pair of neutral Hf and Ta atoms in vacuum, lowest of the calculated electronic states
functional: scalar-relativistic r²SCAN
energy of the highest occupied orbital at an internuclear distance of 0.9 Å: -4.68 eV
energy of the highest occupied orbital at an internuclear distance of 1 Å: -4.22 eV
energy of the highest occupied orbital at an internuclear distance of 1.1 Å: -4.00 eV
energy of the highest occupied orbital at an internuclear distance of 1.2 Å: -3.95 eV
energy of the highest occupied orbital at an internuclear distance of 1.3 Å: -3.92 eV
energy of the highest occupied orbital at an internuclear distance of 1.4 Å: -3.41 eV